* gas-phase addition Mo((CH3)3CN)2Cl2 + SiH4 → Mo((CH3)3CNH)((CH3)3CN)(SiH3)Cl2: PBE0-D3(BJ)//ωB97X-D3(BJ) (remark: not checked against measurements) enthalpy of the singlet transition state relative to the separated reactants at 298 K 106.3 kJ mol⁻¹
* gas-phase proton-transfer reaction TaI5 + H2O2 → Ta(OOH)I4 + HI: PW6B95-D3(BJ)//ωB97X-D3(BJ) (remark: the same calculation in ωB97M-V missed its lab check on activation energies) enthalpy of the singlet transition state relative to the separated reactants at 298 K 18.8 kJ mol⁻¹
* gas-phase reaction between SiCl(CH3)3 and OH yielding SiCl(CH2)(CH3)2 and H2O by abstraction: r2SCAN-D4//ωB97X-D3(BJ) (remark: the same calculation in ωB97M-V missed its lab check on activation energies) ΔH‡ (298 K, doublet path, vs. separated reactants) -25.7 kJ mol⁻¹
* gas-phase reaction Hf(N(CH3)2)3Cp + HOSiH2OSiH2OH → Hf(OSiH2OSiH2OH)(N(CH3)2)2Cp + HN(CH3)2, path: direct proton transfer from the second OH; second reactant: a molecular model of a pair of neighbouring silanols; surface modeled: silica: ωB97M-V//ωB97X-D3(BJ) (remark: not checked against measurements) enthalpy of the singlet transition state relative to the separated reactants at 298 K -54.3 kJ mol⁻¹
* the gas-phase protolysis MoO2F2 + (CH3)3CNH2 → MoO2((CH3)3CNH)F + HF: ωB97M-V//ωB97X-D3(BJ) (remark: this method missed its lab check on activation energies; the saddle lies below the separated products) enthalpy of the singlet transition state relative to the separated reactants at 298 K 19.3 kJ mol⁻¹
* vapor-phase conversion of Ga(CH3)3 to Ga(CH3N(CH3)NH)(CH3)2 by protonolysis with (CH3)2NNH2 (byproduct CH4): PBE0-D3(BJ)//ωB97X-D3(BJ) (remark: the same calculation in ωB97M-V missed its lab check on activation energies) enthalpy of the singlet transition state relative to the separated reactants at 298 K 45.8 kJ mol⁻¹
* gas-phase reaction MoCp2 + SiF(OH)(OSiH3)2 → MoH(OSiF(OSiH3)2)Cp2, second reactant: a molecular model of a silanol beside a fluoride; surface modeled: silica: r2SCAN-D4//ωB97X-D3(BJ) (remark: not checked against measurements) TS enthalpy relative to isolated reactants (triplet surface, T = 298 K) 42.6 kJ mol⁻¹
* gas-phase reaction MoH2Cp2 + C6H5OH → MoH2(OC6H5)Cp + CpH, second reactant: a molecular model of a phenolic hydroxyl; surface modeled: an oxidised carbon mask, or a resist: ωB97M-V//ωB97X-D3(BJ) (remark: not checked against measurements; part of the path wasn't followed, so the barrier may be higher) enthalpy of the singlet transition state relative to the separated reactants at 298 K 169.4 kJ mol⁻¹